First-principles data

Within rev-vdW-DF2, CH3CHCH3(ads) on W(110) is found to have a shortest adsorbate-to-substrate C–W bond distance of 2.30 Å, a shortest adsorbate-to-substrate H–W bond distance of 2.02 Å, a longest C-C bond length in the adsorbate of 1.54 Å and a d_C–H of the adsorbed species of 1.16 Å.